We ran HSEsol on the (001) tetragonal Pb₈Te surface in I4/mmm, tetragonal (10.0 Å slab) and found that its electronic density of states near the Fermi level (within about 0.2 eV) is 0.418 states/eV per atom.
We ran HSE06 on the (100) monoclinic Ba₈Au₂P surface in C2/m, monoclinic (13.2 Å slab) and found that its electronic density of states near the Fermi level (within about 0.2 eV) is 0.724 states/eV per atom.
When the (100) orthorhombic GaAl₂PAs₂ surface in Immm, orthorhombic (7.2 Å slab) is calculated with vdW-DF3-opt2, the electronic density of states near the Fermi level (within about 0.2 eV) is 0.300 states/eV per atom.
We ran LDA on an isolated sheet of rhombohedral Ta₃CSe₃ in R3̄, rhombohedral (1L nanosheet) (remark: doubtful: the average over energy may be far from the value at the Fermi level itself, and can even change the other way) and found that its electronic density of states near the Fermi level (within about 0.2 eV) is 0.407 states/eV per atom.
We ran r2SCAN+rVV10 on the (010) orthorhombic HfZr₂Rh₂NiAl₃ surface in Amm2, orthorhombic (18.2 Å slab) and found that its electronic density of states near the Fermi level (within about 0.2 eV) is 0.623 states/eV per atom.
When tetragonal YPt₂Cu₂ in I4/mmm, tetragonal is calculated with HSE12s, the electronic density of states near the Fermi level (within about 0.2 eV) is 0.234 states/eV per atom.
We ran AM05 on tetragonal Co₂Zn₂Ga in P4/mbm, tetragonal and found that its electronic density of states near the Fermi level (within about 0.2 eV) is 0.430 states/eV per atom.
We ran LDA on the (100) tetragonal Ca₄YSe₅ surface in I4/m, tetragonal (9.2 Å slab) (remark: doubtful) and found that its electronic density of states near the Fermi level (within about 0.2 eV) is 0.425 states/eV per atom.
We ran PBEsol on the (110) surface of ZrRh5Al4 in P4/mmm (8.4 Å film) and found that its electronic density of states near the Fermi level (within about 0.2 eV) is 0.556 states/eV per atom.
When the (101) tetragonal YCuBi₂ surface in P4/nmm, tetragonal (8.1 Å slab) is calculated with LDA, the electronic density of states near the Fermi level (within about 0.2 eV) is 0.257 states/eV per atom.
When the (101) surface of Zr4Ru in I4/m (12.1 Å film) is calculated with PBEsol, the electronic density of states near the Fermi level (within about 0.2 eV) is 1.087 states/eV per atom.
When Sc4AgZn in P4/mmm is calculated with HSE06, the electronic density of states near the Fermi level (within about 0.2 eV) is 0.959 states/eV per atom.
We ran PBEsol on TiNb2 in I4/mmm and found that its electronic density of states near the Fermi level (within about 0.2 eV) is 1.779 states/eV per atom and its mean Fermi velocity ⟨vF⟩ is 3.208 10⁵ m/s.
We ran PBEsol on a (110)-oriented film of Ca₃Pd₂Au (thickness ≈ 7 Å) and found that its electronic density of states near the Fermi level (within about 0.2 eV) is 0.315 states/eV per atom.
We ran PBEsol on the (11-20) surface of AuSnAs in P3m1 (9.8 Å film) and found that its electronic density of states near the Fermi level (within about 0.2 eV) is 0.561 states/eV per atom.
When the (100) tetragonal LaCuNiGe₂ surface in P4/nmm, tetragonal (6.3 Å slab) is calculated with LDA, the electronic density of states near the Fermi level (within about 0.2 eV) is 0.804 states/eV per atom.
When the (0001) surface of Au3Cu3Ga in P63/m (11.2 Å film) is calculated with vdW-DF-cx, the electronic density of states near the Fermi level (within about 0.2 eV) is 0.324 states/eV per atom.
When the (001) orthorhombic CoPd₂ surface in Immm, orthorhombic (8.1 Å slab) is calculated with BLYP, the electronic density of states near the Fermi level (within about 0.2 eV) is 1.240 states/eV per atom, the degree of spin polarisation around EF is -78.87 % and the highest spin moment of any atom is 2.011 μ_B.
We ran HSE06 on the (110) cubic K₂NaZnF₆ surface in Fm3̄m, cubic (11.7 Å slab) and found that its electronic density of states near the Fermi level (within about 0.2 eV) is 0.628 states/eV per atom.
When the (001) orthorhombic MgLa₂ surface in Cmcm, orthorhombic (14.3 Å slab) is calculated with PBEsol+D3(BJ) (remark: doubtful: the cells may differ in a second way, such as a distortion that only some of them made, so their differences needn't come from the stated change), the electronic density of states near the Fermi level (within about 0.2 eV) is 1.316 states/eV per atom.
We ran LDA on the (100) surface of In2GaTe3 in C2/m (12.8 Å film) and found that its electronic density of states near the Fermi level (within about 0.2 eV) is 0.384 states/eV per atom.
When the (100) monoclinic Ag₄Al₇ surface in C2/m, monoclinic (9.1 Å slab) is calculated with r2SCAN, the electronic density of states near the Fermi level (within about 0.2 eV) is 0.287 states/eV per atom.
When the (001) epsilon-Au₃In surface (15.4 Å slab) is calculated with r2SCAN+SOC, the electronic density of states near the Fermi level (within about 0.2 eV) is 0.291 states/eV per atom.
We ran PBEsol on the (100) surface of AgIn in P21/m (13.0 Å film) and found that its electronic density of states near the Fermi level (within about 0.2 eV) is 0.354 states/eV per atom.